DFT results

DFT-r2SCAN predicts that a S-on-Cl substitution (site 1 of 2) in AuFrCl₃ in I4/mmm (1 in 24) has a net spin moment of the cell of 1 μB and a largest spin moment on one atom of 0.535 μB.
rSCAN predicts that a Re-on-Ta substitution in baddeleyite-type TaNO (1 in 8) has a net spin moment of the cell of 2 μB and a largest spin moment on one atom of 1.492 μB.
MS-PBEl gives a neutral vacant B site (site 1 of 2) in Ga₄B₂As₅Sb in P3m1 (36-atom cell) (remark: doubtful: the moment doesn't fit the electron count, so bands are partly filled on this k-mesh) a net spin moment of the cell of 1.375 μB and a largest spin moment on one atom of 0.131 μB.
r²SCAN+rVV10 predicts that a Cr-on-Se substitution (site 1 of 2) in epsilon-InSe (1 in 16) has a net spin moment of the cell of 4 μB and a largest spin moment on one atom of 4.088 μB.